Calculated properties

DD-PBE0 on HSE06 geometries predicts that Lu on Hf's site next to W on Hf's site in monoclinic HfO2 (P21/c) (charge -1, spin 1, about C1 symmetry, nucleus: Hf with 7 O at 2.05 to 2.25 Å, 3.41 Å from the atom with the most spin) (remark: hardly checked against measurements for such a metal; the isotropic part lacks core polarization) has a Hf-177 isotropic HFCC of 8.01 MHz and an axial part (A∥ − A_iso)/2 of the ¹⁷⁷Hf hyperfine tensor of -0.24 MHz.

r²SCAN gives an In atom (bonded to 5 O at 2.04 to 2.31 Å) in amorphous In-Ga-O with In:Ga = 3:1 (defect-free, quenched sample 7) (remark: such values missed their lab check, which had only other elements; a learned potential made the glass; the sign means little, as η is near 1) a ¹¹⁵In quadrupolar coupling constant C_Q of -157 MHz and an electric-field-gradient (EFG) asymmetry η of 0.90.

r²SCAN gives oxygen vacancy in amorphous indium–lanthanum oxide (In:La atomic ratio 5:1) (Fermi level at the conduction band minimum, against ½O2) (remark: a learned potential made the glass; not checked against measurements; some of its traps are shallow in r2SCAN, and may ionise in a larger cell; at some sites another trap is over 1 eV lower) a σ(E_f) over sites, q = 0 of 0.81 eV.

DD-r²SCAN predicts that Ir_i in α-Al2O3 (in its lowest form at each charge) (remark: the same atoms are lower as another defect; not checked against measurements) has an Ω_rel for q = +3 with EF at the valence-band maximum of 19.3 Å³, a relaxation volume at charge +3, Fermi level at the bottom of the conduction band of 43.4 Å³, a change in formation energy per unit tensile biaxial strain in the (001) plane for charge state +3 with the Fermi level at the valence band maximum of -24 meV/% and a dE_f/dε (uniaxial stress ∥ [100], tensile ε > 0, q = +3, EF = E_VBM) of -9 meV/%.

r²SCAN+rVV10 gives a C atom (in a molecule with no bond to the surface; bonded to N and 3 C) of intact adsorbed tBuNH2 on (101) face of alpha-cristobalite SiO2 carrying 4.9 hydroxyls per square nanometre as single silanols (coverage 0.61 per nm²) an interatomic distance between bonded C and N atoms of 1.49 Å, a lower end of the C–C bond-length range of 1.52 Å, a longest C-C bond distance of 1.53 Å and a perpendicular height above the outermost heavy atom of the adsorbate-free substrate of 2.3 Å.

r²SCAN+rVV10 predicts that a 4-atom Re cluster on bare AlN(10-10) (lowest form found, unreacted with the surface) (remark: this method missed its lab check) has an Eb = [n E_adatom/slab − E_cluster/slab − (n − 1) E_slab]/n of 2.32 eV, an adatom detachment energy (one atom, final state an isolated adatom) of 3.28 eV, an energy per atom relative to the bulk metal of 2.91 eV, a binding energy per atom relative to free atoms (positive = bound) of 5.05 eV and a fragmentation energy into adsorbed clusters of 2 and 2 atoms of 2.60 eV.

PBE0-D3(BJ)//ωB97X-D3(BJ) predicts that the gas-phase dissociative ionization e⁻ + La(NH2)(NEtMe)2 → La(NEtMe)2⁺ (rearranged) + NH2 + 2 e⁻ (remark: not checked against measurements) has a 0 K thermochemical threshold energy of 8.33 eV.

LAK on r²SCAN geometries gives an In atom (bonded to 5 O; to 6 O without the defect; 2.50 Å from the defect) at an O vacancy (charge 0; the missing O was bonded to 2 In and 2 Zn; nearest metals In at 1.5 Å, Zn at 1.9 Å, Zn at 2.4 Å, In at 2.5 Å and Zn at 2.9 Å) in amorphous In-Zn oxide (In:Zn = 1:2) (remark: such values missed their lab check, which had only other elements; a learned potential made the glass; includes a lasting rearrangement of the glass) a ¹¹⁵In quadrupolar coupling constant C_Q of 232 MHz.